Calculated properties

* In-doped Σ9 (114)[1-10] symmetric tilt grain boundary in bcc Mo, solute on the most highly compressed Mo site, 0.84 nm² of boundary per solute atom: r2SCAN (remark: this method missed its lab check) segregation energy ΔE_seg from a bulk Mo substitutional site (negative if bound) -0.24 eV
* a free-standing (011) film of 8 cation layers cut from polar orthorhombic (Pca21) HfO2, polar axis c, with 2 H2O taken up on each face per 37 Å² cell: r²SCAN+rVV10 (remark: not checked against measurements) average bond length in cation layer 1 from the positive polar surface 2.106 Å, average bond length in cation layer 2 from the positive polar surface 2.135 Å, average bond length in cation layer 3 from the positive polar surface 2.112 Å, average bond length in cation layer 4 from the positive polar surface 2.117 Å, average bond length in cation layer 5 from the positive polar surface 2.115 Å, average bond length in cation layer 6 from the positive polar surface 2.122 Å
* C2H4 adsorbed on Si-terminated tetragonal WSi2(112): rev-vdW-DF2 (remark: this method missed its lab check) adsorption energy, with more negative values meaning stronger binding -1.39 eV, energy of formation from CH4(g) and H2(g) 0.96 eV
* amorphous InGaZnO4 with a surface OH density of 6.9 nm⁻², surface O atom (bonded to H and In, and to Al of the adsorbate; donating an H bond to O; 0.2 Å above the adsorbate-free surface's top heavy atom) beside reacted AlMe3 (split into C2H6Al (on O) and CH3 (on Ga)), θ = 0.86 nm⁻²: HSE06 ΔSCF on r²SCAN+rVV10 geometries (remark: its lab check passed, but had no case like this; one small patch, and a learned potential made the glass; the surface is metastable, as it has a lower form; other products may be lower) oxygen 1s ionisation energy referred to the adsorbate-free surface's vacuum level after calibration against a single measured line 537.02 eV, ΔEB(O 1s) relative to the substrate line 2.48 eV
* polar orthorhombic (Pca21) Hf0.5Zr0.5O2 with Ga on 6.25% of the cation sites and compensating vacancies on 1.56% of the O sites, (001) film at -3% biaxial strain, one quasi-random Hf15Zr15Ga2O63 cell: HSE06 on r²SCAN+rVV10 geometries (remark: not checked against measurements) calculated energy gap (counting any defect levels) 5.30 eV
* gaseous Cd2Cl4 in the saturated vapor over solid CdCl2, layered structure, space group R-3m, 1 formula unit per primitive cell: rev-vdW-DF2 (remark: this method missed its lab check on differences between like compounds; melting and decomposition are ignored; this functional's sublimation energies depend on the pseudopotentials) yi at T_sat(1 Torr) 0.0018
* Si(111) terminated with one H per outermost Si atom, etch step (*Si)SiF3 + HF(g) + H2O(g) → *SiH + H2O(g) + SiF4(g) (HF breaking the last Si-Si back bond, with H2O as the proton's relay; once the site has reacted with 2 HF), periodic surface cell, 1.15 nm² in area: transition-state theory on r²SCAN+rVV10 (remark: this method missed its lab check on barriers; a lower path may exist) lg(k/s⁻¹) at 25 °C, reactant already adsorbed -5.2, lg(k/s⁻¹) at 250 °C, reactant already adsorbed 2.3, lg(k/s⁻¹) at 600 °C, reactant already adsorbed 6.4
* SiHCl2 adsorbed on Ni/Si-terminated NiSi(111) precovered with 1.9 acac per nm², 1.54 nm² cell, acac: acetylacetonate: RPBE//rev-vdW-DF2 (remark: the same calculation in rev-vdW-DF2 missed its lab check on clean surfaces; the clean surface's cell may differ in width) adsorption energy penalty vs. the clean surface (positive = weaker binding) 0.40 eV
* amorphous 4:1:1 indium-gallium-zinc oxide, O atom (bonded to 2 In and 1 Ga; 3.69 Å from the defect) at interstitial H (charge +1; as a hydroxyl; nearest metals Zn at 2.4 Å, In at 2.5 Å, In at 2.6 Å, In at 2.7 Å and In at 2.7 Å): HSE06 on r²SCAN geometries (remark: such values missed their lab check; a learned potential made the glass) ¹⁷O quadrupole coupling constant (C_Q) 5.23 MHz
* Ta_3 on low-temperature (α) cristobalite SiO2(101), 4.9 F·nm⁻², minimum-energy configuration found, non-reacted with the surface: PBEsol (remark: the same calculation in r2SCAN+rVV10 missed its lab check; an atom lies within the surface; rests on an intact structure that is metastable against reacting with the surface; the flat form isn't level) detachment energy of one atom to an isolated adatom 6.80 eV
* Ta(NtBu)(NEt2)3 adsorbed on bare α-Al2O3(0001), molecular adsorbate, areal density 0.73 nm⁻²: r²SCAN+rVV10 (remark: partly dissociated, with a bond stretched by over 18%) Bader net charge on the adsorbed molecule or its fragments -0.10 e, change in vacuum level on adsorption -0.81 eV
* non-crystalline Si3N4 with 4.3 surface NH2 and 4.3 surface NH per square nanometer, reaction Mo(CO)6 → MoC6O6(NH2)* (in which the surface's Si-N bond parts, with what it took from the surface in brackets) at a full inhibitor layer of acetylacetone (enol) (bound by Hacac + NH2* → C5H7O2* + NH3; 3.4 per nm²), less one molecule per cell,, 1.16 nm² of surface per supercell: HSE06-D3(BJ)//r²SCAN+rVV10 (remark: not checked against measurements; its edge-sharing tetrahedra may be unusually reactive; one patch of a glass that a learned potential made; the slab has a lower form) reaction energy with the products still adsorbed, referenced to the separated reactants 0.23 eV
* amorphous In-Ga mixed oxide with a molar In-to-Ga ratio of 1:1, O atom (neighbours Ga at 1.88 Å (which has 4 O), In at 2.06 Å (5 O), Ga at 2.17 Å (4 O); 2.84 Å from the defect) at an O vacancy holding one H (charge +1; as H on metal; the missing O was bonded to 1 In and 2 Ga; nearest metals Ga at 1.8 Å, Ga at 2.2 Å, In at 2.5 Å, Ga at 2.8 Å and In at 3.6 Å): r2SCAN (remark: such values missed their lab check; a learned potential made the glass) ¹⁷O quadrupole coupling constant (C_Q) 5.43 MHz, electric field gradient asymmetry parameter 0.63
* TiN(111), with a full layer of O in the places of the next N, and H on one O in three, surface O atom (bonded to 3 Ti, and to Si of the adsorbate; 0.1 Å above the adsorbate-free surface's top heavy atom) beside the adsorbed product of the step O-H* + SiMe3(NMe2) → O-SiMe3* + HNMe2, coverage 1.08 per nm²: r²SCAN+rVV10 (remark: an idealized termination; the product may have lower forms) O-Ti bond distance 2.17 Å, interatomic distance of the O-Si bond (substrate to adsorbate) 1.72 Å
* β-gallium oxide, Ca substitutional on Ga (CaGa), direction-averaged, octahedral Ga position, defect charge -1, N_defect = 1 x 10^20 cm^-3, carrier scattering of phonons omitted: HSE06 (partly with r²SCAN force constants) + T-matrix and Boltzmann transport (remark: the same calculation in r2SCAN missed its lab check on dopants that give free carriers; the defect's scattering is probably a little low; probably a little high, from the phonon mesh) loss of lattice thermal conductivity (LTC) at 300 K 8.9 %, Δ(1/κ) at 300 K 6.0 m K/kW
* amorphous MoO3, OH coverage 4.1 nm⁻² (native MoOx model), reaction O-H* + butanal → O-(butanal·H)*, lateral cell area 1.46 nm², under 10 Pa of gas: transition-state theory on r²SCAN+rVV10 (remark: this method missed its lab check on sticking probabilities; an upper limit; from a constrained structure, not a true saddle; one patch of a glass that a learned potential made; the product can fall back, so it assumes a further step that takes 1 s; with estimated vibrations) log10 of the net rate per site in s⁻¹ at 150 °C, for this reaction in the absence of competing ones -1.9, log10 of the net rate per site in s⁻¹ at 250 °C, for this reaction in the absence of competing ones -4.3, log10 of the net rate per site in s⁻¹ at 350 °C, for this reaction in the absence of competing ones -6.0, log10 of the net rate per site in s⁻¹ at 450 °C, for this reaction in the absence of competing ones -7.2
* non-crystalline SiOCN with 11 atom % H (represented by Si40O40N18C10H14), reaction Si-O + H2 → Si-H + H-O of one molecule with one Si-O bond, at one 1.66 Å bond picked for a low product, with the attacked Si bonded to 2 O, 1 N and 1 C, and the leaving O to 2 Si at an angle of 172° to the bond: r²SCAN+rVV10 (remark: not checked against measurements; the glass is a bond-switching model) relative energy ΔE of the reactant complex (free gas + empty glass = 0) 0.03 eV
* the reaction Mo(OH)Cl2* → Mo(OH)Cl* + Cl* on Mo/N-terminated β-Mo2N(001): harmonic transition-state theory on RPBE//rev-vdW-DF2 log10 k_fwd (s⁻¹) at 200 °C 12.3, log10 k_fwd (s⁻¹) at 300 °C 12.4, log10 k_fwd (s⁻¹) at 400 °C 12.4, base-10 logarithm of the per-site reverse rate constant in s⁻¹ at 300 °C and unit coverages 10.5
* otherwise H-saturated Ge(110) surface, band of the Si-H stretch of SiH bonded to Ge (mixed with the Ge-H stretch of GeH bonded to three Ge; one mode per cell) at the reacting site after the step SiH3* → SiH* + H2(g) (at two bonded surface atoms (Ge-SiH3 and Ge-H)), computational cell 1.4 nm² in area: PBEsol (remark: the product may have lower forms) harmonic frequency ω 1987 1/cm
* layered hexagonal (held flat) GaN with Zn on 12.5% of the cation sites and Si on 12.5% of the cation sites, stress-free, one quasi-random Ga36Zn6Si6N48 cell: r2SCAN (remark: not checked against measurements) E − Ewz 471.3 meV per formula unit
* a-Si2N2O surface with 1.7 NH2 nm⁻², 3.4 OH nm⁻² and 3.4 NH nm⁻², HfCl4 adsorbed on a full inhibitor layer of (dimethylamino)trimethylsilane (bound by SiMe3(NMe2) + H* → SiC3H9* + C2H7N; 2.5 per nm²), 1.18 nm² of surface per supercell: transition-state theory on optB88-vdW//r²SCAN+rVV10 (remark: not checked against measurements; one patch of a glass that a learned potential made; the slab has a lower form; with estimated vibrations) log10 of the molecular desorption rate constant in s⁻¹ at 150 °C 12.4
* Si dangling bond with two Si and one O back bonds near the interface of Si(001) with a HfO2/SiO2 stack, 0.5 Å into the Si from interface 4, the lower (001) face of Si against SiO2, total charge +1, reaction: Si-H + H on an anion → bare Si + H2: HSE06 (remark: one path at one site in one model; this method missed its lab check) saddle-point energy measured from the separated neutral dangling bond, H2 in vacuum and a hole at the valence band maximum of silicon 0.21 eV, product-state energy referenced to the neutral dangling bond alone, gaseous H2 and a hole at the valence band edge of Si -0.37 eV
* amorphous In-Zn mixed oxide with a molar In-to-Zn ratio of 1:1, Zn atom (with a share of the trapped electrons; neighbours O at 1.97, 2.03 and 2.11 Å; nearest metal In at 2.73 Å; 2.41 Å from the defect) at interstitial H (charge -1; as a hydroxyl; nearest metals Zn at 2.4 Å, Zn at 2.5 Å, In at 2.5 Å, In at 2.6 Å and In at 2.7 Å): HSE06 ΔSCF on r²SCAN geometries (remark: not checked against measurements; a learned potential made the glass; it may ionize in a larger cell; metals trap two of the electrons, and in HSE06 such forms are almost never as stable as charge +1; includes a lasting rearrangement of the glass; without the cell's charged background, about 0.2 eV higher per unit of positive charge) zinc 2p core-level binding energy minus its mean value in the film without defects -0.17 eV
* the reaction cyclo[CCCH2CH2CCHCH2CH]* → cyclo[CCCH2CH2CCCH2CH]* + H* on Rh(211): r²SCAN+rVV10//rev-vdW-DF2 (remark: the same calculation in rev-vdW-DF2 missed its lab check; the slab's lower magnetic state isn't used) forward barrier Ea,fwd, referenced to the adsorbed reactant 0.28 eV
* InGaZnO4 (R3m) with Ta on 25% of the In sites (3.1×10²¹ cm⁻³), crystal with Ga and Zn in separate layers, periodic array of neutral dopants, at the undoped r2SCAN lattice, no spin-orbit coupling: TASK on r²SCAN geometries (remark: not checked against measurements; dopant states pin the Fermi level, so the carrier count is an estimate) host-core-aligned shift of the valence band maximum (VBM) with doping 0.031 eV, band-unfolding weight of the VBM state 97 %, tantalum character of the valence band edge 0.1 %, valence band edge spin splitting (minority minus majority) 0.002 eV, ΔEC on doping (host-core aligned) -0.035 eV, CBM spectral weight 83 %
* clean CoSi2(111) terminated by a Si-Co-Si trilayer, reaction BuSH → SBu* + H* (by S-H scission; BuSH = butanethiol), lateral cell area 1.10 nm², under 10 Pa of gas: transition-state theory on optB88-vdW//r²SCAN+rVV10 (remark: r2SCAN+rVV10 missed its lab check on sticking probabilities; assumes that the H is carried off) log10 of the net rate per site in s⁻¹ at 150 °C, for this reaction in the absence of competing ones 4.4, log10 of the net rate per site in s⁻¹ at 250 °C, for this reaction in the absence of competing ones 4.4, log10 of the net rate per site in s⁻¹ at 350 °C, for this reaction in the absence of competing ones 4.3, log10 of the net rate per site in s⁻¹ at 450 °C, for this reaction in the absence of competing ones 4.0
* the reaction SiH2Cl2* → SiH2Cl* + Cl* on Si-terminated IrSi(011) (axes b < a < c): harmonic transition-state theory on optB88-vdW//rev-vdW-DF2 (remark: the same calculation in rev-vdW-DF2 missed its lab check on barriers; no saddle was found on the path; further bonds break past the saddle) log10 k_fwd (s⁻¹) at 200 °C 13.0, log10 k_fwd (s⁻¹) at 300 °C 13.1, log10 k_fwd (s⁻¹) at 400 °C 13.1, base-10 logarithm of the per-site reverse rate constant in s⁻¹ at 300 °C and unit coverages 0.0, log10 of the probability of reaction per surface impingement from the gas at 300 °C 0.0
* RhAl (space group Pm-3m), B trapped at a vacancy of Rh, B next to 8 Al and 6 Rh: PBEsol on rescaled r²SCAN geometries (remark: not checked against measurements) vacancy trapping energy of interstitial boron neglecting zero-point energy (positive when trapping is favorable) 1.48 eV, energy released when the vacancy captures an interstitial B atom (positive if exothermic, with r²SCAN zero-point correction) 1.56 eV
* bare MgO(100), Cl atom (bonded to Al) of intact adsorbed AlCl3, coverage 0.71 per nm²: r²SCAN ΔSCF on r²SCAN+rVV10 geometries (remark: its lab check passed, but had no case like this) chlorine 2p3/2 ionisation energy referred to the adsorbate-free surface's vacuum level after calibration against a single measured line 203.78 eV
* Ti(0001) with 3.4 Br per nm² on its terrace, etch step *TiBr + *Br → TiBr2(g) (the Ti is an adatom, and takes Br from the terrace), 1.19 nm² cell: r²SCAN+rVV10 (remark: not checked against measurements; a higher saddle may lie on the way; r2SCAN+rVV10's magnetism here may be an artefact; the open-shell product is less sure) effective activation energy Ea,eff (largest uphill climb from any state to a later one, desorption included) 4.74 eV
* zinc-blende silicon carbide, O substitutional on C (OC), q = +2: HSE06 interatomic separation r(O-Si) for the 4 Si atoms closest to O 1.99 Å, O–Si stretching force constant for the 4 nearest Si neighbors -2.2 eV/Å²
* gas-phase dissociative ionization e⁻ + BBr3(thf) → BBr2(thf)⁺ + Br + 2 e⁻, thf: tetrahydrofuran: PBE0-D3(BJ)//ωB97X-D3(BJ) (remark: not checked against measurements) thermodynamic energy threshold E_thr at 0 K 9.11 eV